Computed values

DFT (PBEsol) run on GaTe, two-dimensional crystal, +4% uniaxial strain in its plane, at right angles to a shortest lattice vector, other dimensions held finished: electron affinity = 3.65 eV
HSE06@PBE run on GeBrI, two-dimensional crystal (remark: doubtful) finished: electron affinity = 3.67 eV
rev-vdW-DF2 run on GaS, sheet finished: electron affinity = 3.85 eV
MS2 run on MoTe2, sheet finished: electron affinity = 3.78 eV